First-principles data

LiCu2Ge (Fm-3m, No. 225) | PBEsol + Boltzmann transport with electron-phonon scattering (remark: the same calculation in r2SCAN missed its lab check on Hall coefficients for a constant mean free path) | weak-field ordinary Hall coefficient at 295 K 1.26 ×10⁻¹⁰ m³/C | μ_Hall (T = 295 K, e-ph scattering only) 19 cm²/Vs
HfSb2 (P4/nmm, No. 129), r2SCAN structure | r2SCAN + Boltzmann transport with a constant mean free path (remark: this method missed its lab check; may not be converged; so anisotropic that a polycrystal's value can lie far from the mean) | ordinary RH (B ∥ a, B → 0, 295 K) 3.77 ×10⁻¹⁰ m³/C | RH (ordinary, B → 0, B ∥ c, T = 295 K, negative if electron-like) 2.62 ×10⁻¹⁰ m³/C | direction-averaged ordinary low-field Hall coefficient RH at 295 K (negative for electrons) 3.38 ×10⁻¹⁰ m³/C
cubic ReO3, r2SCAN structure | r2SCAN + spin-orbit coupling + Boltzmann transport with a constant relaxation time (remark: the same calculation in r2SCAN missed its lab check on Hall coefficients for a constant mean free path) | weak-field ordinary Hall coefficient at 295 K -2.53 ×10⁻¹⁰ m³/C
ZrGeSb (P4/nmm), r2SCAN structure | r2SCAN + spin-orbit coupling + Boltzmann transport with a constant relaxation time (remark: the same calculation in r2SCAN missed its lab check on Hall coefficients for a constant mean free path; a component's sign depends on the scattering that is assumed; so anisotropic that a polycrystal's value can lie far from the mean) | ordinary RH (B ∥ a, B → 0, 295 K) -2.08 ×10⁻¹⁰ m³/C | RH (ordinary, B → 0, B ∥ c, T = 295 K, negative if electron-like) 2.81 ×10⁻¹⁰ m³/C | direction-averaged ordinary low-field Hall coefficient RH at 295 K (negative for electrons) -0.448 ×10⁻¹⁰ m³/C
KAu4In6 (P-6m2, No. 187), r2SCAN structure | HSE06 + Boltzmann transport with a constant mean free path (remark: the same calculation in r2SCAN missed its lab check) | ordinary RH (B ∥ a, B → 0, 295 K) 1.89 ×10⁻¹⁰ m³/C | RH (ordinary, B → 0, B ∥ c, T = 295 K, negative if electron-like) 9.71 ×10⁻¹⁰ m³/C | direction-averaged ordinary low-field Hall coefficient RH at 295 K (negative for electrons) 4.50 ×10⁻¹⁰ m³/C
Lu3Cu4Ge4 (Immm, No. 71), r2SCAN structure, axes a < b < c | PBEsol + Boltzmann transport with a constant relaxation time (remark: the same calculation in r2SCAN missed its lab check on Hall coefficients for a constant mean free path; a component's sign depends on the scattering that is assumed; so anisotropic that a polycrystal's value can lie far from the mean) | ordinary RH (B ∥ a, B → 0, 295 K) 7.50 ×10⁻¹⁰ m³/C | ordinary low-field Hall coefficient RH for B ∥ b at 295 K (negative for electrons) -1.09 ×10⁻¹⁰ m³/C | RH (ordinary, B → 0, B ∥ c, T = 295 K, negative if electron-like) 9.17 ×10⁻¹⁰ m³/C | direction-averaged ordinary low-field Hall coefficient RH at 295 K (negative for electrons) 5.19 ×10⁻¹⁰ m³/C
Mo3Pd2N (P4132), r2SCAN structure | PBEsol + Boltzmann transport with a constant relaxation time (remark: the same calculation in r2SCAN missed its lab check on Hall coefficients for a constant mean free path; the mean Hall coefficient's sign depends on the scattering that is assumed) | weak-field ordinary Hall coefficient at 295 K -4.30 ×10⁻¹⁰ m³/C
NaCl-type YAs, r2SCAN structure | LAK + Boltzmann transport with a constant relaxation time (remark: the same calculation in r2SCAN missed its lab check on Hall coefficients for a constant mean free path; the mean Hall coefficient's sign depends on the scattering that is assumed) | weak-field ordinary Hall coefficient at 295 K -12.1 ×10⁻¹⁰ m³/C
LuAgSn (P63mc, No. 186), r2SCAN structure | LAK + Boltzmann transport with a constant relaxation time (remark: the same calculation in r2SCAN missed its lab check on Hall coefficients for a constant mean free path; the mean Hall coefficient's sign depends on the scattering that is assumed; so anisotropic that a polycrystal's value can lie far from the mean) | ordinary RH (B ∥ a, B → 0, 295 K) 15.4 ×10⁻¹⁰ m³/C | RH (ordinary, B → 0, B ∥ c, T = 295 K, negative if electron-like) 26.8 ×10⁻¹⁰ m³/C | direction-averaged ordinary low-field Hall coefficient RH at 295 K (negative for electrons) 19.2 ×10⁻¹⁰ m³/C
C15 YIr2 (Fd-3m), r2SCAN structure | r2SCAN + spin-orbit coupling + Boltzmann transport with a constant relaxation time (remark: the same calculation in r2SCAN missed its lab check on Hall coefficients for a constant mean free path; the mean Hall coefficient's sign depends on the scattering that is assumed) | weak-field ordinary Hall coefficient at 295 K -15.9 ×10⁻¹⁰ m³/C
Ta6Ga5 (P63/mmc, No. 194), r2SCAN structure | LAK + Boltzmann transport with a constant relaxation time (remark: the same calculation in r2SCAN missed its lab check on Hall coefficients for a constant mean free path) | ordinary RH (B ∥ a, B → 0, 295 K) 9.12 ×10⁻¹⁰ m³/C | RH (ordinary, B → 0, B ∥ c, T = 295 K, negative if electron-like) 5.51 ×10⁻¹⁰ m³/C | direction-averaged ordinary low-field Hall coefficient RH at 295 K (negative for electrons) 7.92 ×10⁻¹⁰ m³/C
fluorite-type LaH2 (Fm-3m, No. 225), r2SCAN structure | r2SCAN + Boltzmann transport with a constant relaxation time (remark: this method missed its lab check on Hall coefficients for a constant mean free path) | weak-field ordinary Hall coefficient at 295 K -0.916 ×10⁻¹⁰ m³/C
Pt5InAs (P4/mmm), r2SCAN structure | LAK + Boltzmann transport with a constant relaxation time (remark: the same calculation in r2SCAN missed its lab check on Hall coefficients for a constant mean free path; a component's sign depends on the scattering that is assumed) | ordinary RH (B ∥ a, B → 0, 295 K) 12.8 ×10⁻¹⁰ m³/C | RH (ordinary, B → 0, B ∥ c, T = 295 K, negative if electron-like) 6.16 ×10⁻¹⁰ m³/C | direction-averaged ordinary low-field Hall coefficient RH at 295 K (negative for electrons) 10.6 ×10⁻¹⁰ m³/C
Pd2Tl (Pnma, No. 62), r2SCAN structure, axes b < a < c | r2SCAN + Boltzmann transport with a constant mean free path (remark: this method missed its lab check; the bands' parts of the mean Hall coefficient nearly cancel, so unequal scattering could change even its sign; so anisotropic that a polycrystal's value can lie far from the mean) | ordinary RH (B ∥ a, B → 0, 295 K) 1.17 ×10⁻¹⁰ m³/C | ordinary low-field Hall coefficient RH for B ∥ b at 295 K (negative for electrons) -2.98 ×10⁻¹⁰ m³/C | RH (ordinary, B → 0, B ∥ c, T = 295 K, negative if electron-like) 4.56 ×10⁻¹⁰ m³/C | direction-averaged ordinary low-field Hall coefficient RH at 295 K (negative for electrons) 0.916 ×10⁻¹⁰ m³/C
CaRhIn4 (Pmma, No. 51), r2SCAN structure, axes b < c < a | r2SCAN + Boltzmann transport with a constant relaxation time (remark: this method missed its lab check on Hall coefficients for a constant mean free path) | ordinary RH (B ∥ a, B → 0, 295 K) 7.92 ×10⁻¹⁰ m³/C | ordinary low-field Hall coefficient RH for B ∥ b at 295 K (negative for electrons) 11.2 ×10⁻¹⁰ m³/C | RH (ordinary, B → 0, B ∥ c, T = 295 K, negative if electron-like) 7.35 ×10⁻¹⁰ m³/C | direction-averaged ordinary low-field Hall coefficient RH at 295 K (negative for electrons) 8.81 ×10⁻¹⁰ m³/C
CsCl-type YTl, r2SCAN structure | PBEsol + Boltzmann transport with a constant mean free path (remark: the same calculation in r2SCAN missed its lab check) | weak-field ordinary Hall coefficient at 295 K -2.92 ×10⁻¹⁰ m³/C
NbNiAs2 (Pnma, No. 62), r2SCAN structure, axes b < a < c | HSE06 + Boltzmann transport with a constant mean free path (remark: the same calculation in r2SCAN missed its lab check) | ordinary RH (B ∥ a, B → 0, 295 K) 8.23 ×10⁻¹⁰ m³/C | ordinary low-field Hall coefficient RH for B ∥ b at 295 K (negative for electrons) 3.96 ×10⁻¹⁰ m³/C | RH (ordinary, B → 0, B ∥ c, T = 295 K, negative if electron-like) -0.660 ×10⁻¹⁰ m³/C | direction-averaged ordinary low-field Hall coefficient RH at 295 K (negative for electrons) 3.84 ×10⁻¹⁰ m³/C
B2 TiRh (Pm-3m), r2SCAN structure | PBEsol + Boltzmann transport with a constant relaxation time (remark: the same calculation in r2SCAN missed its lab check on Hall coefficients for a constant mean free path; the lattice has imaginary phonons at 295 K in one or more functionals) | weak-field ordinary Hall coefficient at 295 K -0.875 ×10⁻¹⁰ m³/C
Mg3Pd (P63cm, No. 185), r2SCAN structure | HSE06 + Boltzmann transport with a constant relaxation time (remark: the same calculation in r2SCAN missed its lab check on Hall coefficients for a constant mean free path) | ordinary RH (B ∥ a, B → 0, 295 K) 1.81 ×10⁻¹⁰ m³/C | RH (ordinary, B → 0, B ∥ c, T = 295 K, negative if electron-like) -0.314 ×10⁻¹⁰ m³/C | direction-averaged ordinary low-field Hall coefficient RH at 295 K (negative for electrons) 1.10 ×10⁻¹⁰ m³/C
HfNi3 (P63/mmc, No. 194), r2SCAN structure | LAK + Boltzmann transport with a constant relaxation time (remark: the same calculation in r2SCAN missed its lab check on Hall coefficients for a constant mean free path; the mean Hall coefficient's sign depends on the scattering that is assumed; so anisotropic that a polycrystal's value can lie far from the mean) | ordinary RH (B ∥ a, B → 0, 295 K) 29.9 ×10⁻¹⁰ m³/C | RH (ordinary, B → 0, B ∥ c, T = 295 K, negative if electron-like) 62.7 ×10⁻¹⁰ m³/C | direction-averaged ordinary low-field Hall coefficient RH at 295 K (negative for electrons) 40.8 ×10⁻¹⁰ m³/C
CrB-type YSi (Cmcm), r2SCAN structure, axes c < a < b | r2SCAN + spin-orbit coupling + Boltzmann transport with a constant relaxation time (remark: the same calculation in r2SCAN missed its lab check on Hall coefficients for a constant mean free path; so anisotropic that a polycrystal's value can lie far from the mean) | ordinary RH (B ∥ a, B → 0, 295 K) 0.911 ×10⁻¹⁰ m³/C | ordinary low-field Hall coefficient RH for B ∥ b at 295 K (negative for electrons) 7.26 ×10⁻¹⁰ m³/C | RH (ordinary, B → 0, B ∥ c, T = 295 K, negative if electron-like) 5.16 ×10⁻¹⁰ m³/C | direction-averaged ordinary low-field Hall coefficient RH at 295 K (negative for electrons) 4.44 ×10⁻¹⁰ m³/C
Ca3Ni4Ga4 (I-43m, No. 217), r2SCAN structure | r2SCAN + spin-orbit coupling + Boltzmann transport with a constant relaxation time (remark: the same calculation in r2SCAN missed its lab check on Hall coefficients for a constant mean free path) | weak-field ordinary Hall coefficient at 295 K -2.66 ×10⁻¹⁰ m³/C
ScPdZn (Cmcm), r2SCAN structure, axes a < c < b | HSE06 + Boltzmann transport with a constant relaxation time (remark: the same calculation in r2SCAN missed its lab check on Hall coefficients for a constant mean free path; the mean Hall coefficient's sign depends on the scattering that is assumed) | ordinary RH (B ∥ a, B → 0, 295 K) 0.514 ×10⁻¹⁰ m³/C | ordinary low-field Hall coefficient RH for B ∥ b at 295 K (negative for electrons) -0.427 ×10⁻¹⁰ m³/C | RH (ordinary, B → 0, B ∥ c, T = 295 K, negative if electron-like) -0.565 ×10⁻¹⁰ m³/C | direction-averaged ordinary low-field Hall coefficient RH at 295 K (negative for electrons) -0.159 ×10⁻¹⁰ m³/C
LaNi2Ge2 (I4/mmm, No. 139), r2SCAN structure | PBEsol + Boltzmann transport with a constant mean free path (remark: the same calculation in r2SCAN missed its lab check) | ordinary RH (B ∥ a, B → 0, 295 K) 2.15 ×10⁻¹⁰ m³/C | RH (ordinary, B → 0, B ∥ c, T = 295 K, negative if electron-like) -0.265 ×10⁻¹⁰ m³/C | direction-averaged ordinary low-field Hall coefficient RH at 295 K (negative for electrons) 1.35 ×10⁻¹⁰ m³/C
CaPd2Al3 (P6/mmm), r2SCAN structure | PBEsol + Boltzmann transport with a constant mean free path (remark: the same calculation in r2SCAN missed its lab check; a component's sign depends on the scattering that is assumed) | ordinary RH (B ∥ a, B → 0, 295 K) 1.50 ×10⁻¹⁰ m³/C | RH (ordinary, B → 0, B ∥ c, T = 295 K, negative if electron-like) -4.91 ×10⁻¹⁰ m³/C | direction-averaged ordinary low-field Hall coefficient RH at 295 K (negative for electrons) -0.636 ×10⁻¹⁰ m³/C
Ba2Mg3Si4 (C2/m), r2SCAN structure, axes b < a < c | LAK + Boltzmann transport with a constant mean free path (remark: the same calculation in r2SCAN missed its lab check; a component's sign depends on the scattering that is assumed) | direction-averaged ordinary low-field Hall coefficient RH at 295 K (negative for electrons) 9.48 ×10⁻¹⁰ m³/C
Y2RhSi3 (P63/mmc), r2SCAN structure | PBEsol + Boltzmann transport with a constant mean free path (remark: the same calculation in r2SCAN missed its lab check) | ordinary RH (B ∥ a, B → 0, 295 K) 1.98 ×10⁻¹⁰ m³/C | RH (ordinary, B → 0, B ∥ c, T = 295 K, negative if electron-like) 19.2 ×10⁻¹⁰ m³/C | direction-averaged ordinary low-field Hall coefficient RH at 295 K (negative for electrons) 7.72 ×10⁻¹⁰ m³/C
face-centered cubic Ag, r2SCAN structure | HSE06 + Boltzmann transport with a constant mean free path (remark: the same calculation in r2SCAN missed its lab check) | weak-field ordinary Hall coefficient at 295 K -0.695 ×10⁻¹⁰ m³/C
half-Heusler MgNiBi (F-43m), r2SCAN structure | HSE06 + Boltzmann transport with a constant relaxation time (remark: the same calculation in r2SCAN missed its lab check on Hall coefficients for a constant mean free path) | weak-field ordinary Hall coefficient at 295 K 1.88 ×10⁻¹⁰ m³/C
LaRh3 (R-3m, No. 166), r2SCAN structure | HSE06 + Boltzmann transport with a constant relaxation time (remark: the same calculation in r2SCAN missed its lab check on Hall coefficients for a constant mean free path) | ordinary RH (B ∥ a, B → 0, 295 K) 0.456 ×10⁻¹⁰ m³/C | RH (ordinary, B → 0, B ∥ c, T = 295 K, negative if electron-like) 1.66 ×10⁻¹⁰ m³/C | direction-averaged ordinary low-field Hall coefficient RH at 295 K (negative for electrons) 0.857 ×10⁻¹⁰ m³/C
Li2CuSn2 (I41/amd), r2SCAN structure | r2SCAN + Boltzmann transport with a constant mean free path (remark: this method missed its lab check) | ordinary RH (B ∥ a, B → 0, 295 K) 6.40 ×10⁻¹⁰ m³/C | RH (ordinary, B → 0, B ∥ c, T = 295 K, negative if electron-like) 2.27 ×10⁻¹⁰ m³/C | direction-averaged ordinary low-field Hall coefficient RH at 295 K (negative for electrons) 5.02 ×10⁻¹⁰ m³/C
LaAl (Cmcm), r2SCAN structure, axes c < b < a | PBEsol + Boltzmann transport with a constant relaxation time (remark: the same calculation in r2SCAN missed its lab check on Hall coefficients for a constant mean free path; so anisotropic that a polycrystal's value can lie far from the mean) | ordinary RH (B ∥ a, B → 0, 295 K) -11.9 ×10⁻¹⁰ m³/C | ordinary low-field Hall coefficient RH for B ∥ b at 295 K (negative for electrons) 14.1 ×10⁻¹⁰ m³/C | RH (ordinary, B → 0, B ∥ c, T = 295 K, negative if electron-like) -7.84 ×10⁻¹⁰ m³/C | direction-averaged ordinary low-field Hall coefficient RH at 295 K (negative for electrons) -1.88 ×10⁻¹⁰ m³/C